Simulation summary

crystal & space group & case & theory & result \\
\hline
orthorhombic SbBSeS$_{3}$ & P2$_{1}$2$_{1}$2$_{1}$ & - & r2SCAN+rVV10 & crystallographic density D$_{x}$ 3.55 g cm⁻³; energy relative to competing phases 118 meV per atom; cohesion energy 3.74 eV per atom \\
Zn2SnO3(CO3) & P21/m & - & r2SCAN+rVV10 & crystallographic density D$_{x}$ 5.37 g cm⁻³; energy relative to competing phases 62 meV per atom; cohesion energy 4.83 eV per atom \\
tetragonal Ni$_{3}$CdZn$_{4}$ & I$\bar{4}$2m & - & r2SCAN+rVV10 & crystallographic density D$_{x}$ 8.19 g cm⁻³; energy relative to competing phases 448 meV per atom; cohesion energy 2.61 eV per atom; N(E$_{F}$) 0.40 per eV per atom \\
cubic V$_{2}$MnCo$_{3}$Si$_{2}$ & Pn$\bar{3}$m & - & r2SCAN meta-GGA & crystallographic density D$_{x}$ 7.29 g cm⁻³; cohesion energy 4.96 eV per atom; N(E$_{F}$) 0.523 per eV per atom \\
tetragonal Fe$_{4}$Co$_{8}$Al$_{3}$P & P4/mmm & - & r2SCAN meta-GGA & crystallographic density D$_{x}$ 7.43 g cm⁻³; energy relative to competing phases 43 meV per atom; cohesion energy 4.76 eV per atom; N(E$_{F}$) 0.17 per eV per atom \\
NaLiCuOF2 & P21/m & - & r2SCAN meta-GGA & crystallographic density D$_{x}$ 3.88 g cm⁻³; energy relative to competing phases 158 meV per atom; cohesion energy 4.00 eV per atom \\
trigonal GaSn$_{3}$As$_{5}$ & P3m1 & - & r2SCAN+rVV10 & crystallographic density D$_{x}$ 6.10 g cm⁻³; energy relative to competing phases 36 meV per atom; cohesion energy 3.32 eV per atom; N(E$_{F}$) 0.21 per eV per atom \\
orthorhombic WP$_{4}$ & Pmc2$_{1}$ & without spin polarization & r2SCAN+rVV10 & crystallographic density D$_{x}$ 5.87 g cm⁻³; cohesion energy 4.67 eV per atom; N(E$_{F}$) 0.066 per eV per atom \\
trigonal Zr$_{2}$As$_{2}$Te & P$\bar{3}$m1 & - & r2SCAN+rVV10 & crystallographic density D$_{x}$ 6.52 g cm⁻³; energy relative to competing phases 36 meV per atom; cohesion energy 5.25 eV per atom; N(E$_{F}$) 0.35 per eV per atom \\
SrFe2O5 & R-3m & - & r2SCAN+U & crystallographic density D$_{x}$ 5.31 g cm⁻³ \\
triclinic BaWC$_{2}$ & P1 & - & r2SCAN+rVV10 & crystallographic density D$_{x}$ 7.62 g cm⁻³; energy relative to competing phases 210 meV per atom; cohesion energy 6.46 eV per atom; N(E$_{F}$) 0.29 per eV per atom \\
triclinic VSbO$_{4}$Se & P1 & - & r2SCAN+U+rVV10 & crystallographic density D$_{x}$ 5.27 g cm⁻³; energy relative to competing phases 62 meV per atom \\
monoclinic Mg$_{3}$ZrO$_{5}$ & Pc & - & r2SCAN+rVV10 & crystallographic density D$_{x}$ 4.32 g cm⁻³; energy relative to competing phases 42 meV per atom; cohesion energy 6.09 eV per atom \\
triclinic yttrium metaborate (YB$_{3}$O$_{6}$) & P1 & - & r2SCAN+rVV10 & crystallographic density D$_{x}$ 3.28 g cm⁻³; energy relative to competing phases 55 meV per atom; cohesion energy 7.00 eV per atom \\
monoclinic Cs$_{2}$(H$_{3}$PO$_{4}$)(SeO$_{4}$) & P2$_{1}$/c & - & r2SCAN meta-GGA & crystallographic density D$_{x}$ 3.42 g cm⁻³; energy relative to competing phases -2 meV per atom; cohesion energy 4.08 eV per atom \\
hexagonal La$_{3}$NiBSe$_{7}$ & P6$_{3}$ & - & r2SCAN meta-GGA & crystallographic density D$_{x}$ 5.92 g cm⁻³; energy relative to competing phases 29 meV per atom; cohesion energy 4.92 eV per atom \\